First-principles data

Formula; Space group; System; Method; Remark; Result
SrLa5In4; P4/mmm; Cd substituting for In (site 2 of 2), 1 in 16; optPBE-vdW; doubtful: it includes the strain energy of another functional's geometry; substitutional energy 0.26 eV
B1 zinc oxide; -; (110) facet, 4.5 Å film; DFT-PBEsol; -; surface energy γ 1.77 J m⁻²
triclinic Nb4Pt5Sn5; No. 1; -; DFT-r2SCAN; -; "lattice parameter a 6.246 Å; b 7.620 Å; unit cell dimension c 7.620 Å"
tetragonal TaMoN; No. 129; Sc substituting for Ta (Sc_Ta), 1 in 8; HSE12s; -; D(E) averaged from about 0.4 eV below to about 0.4 eV above EF 0.198 states/eV per atom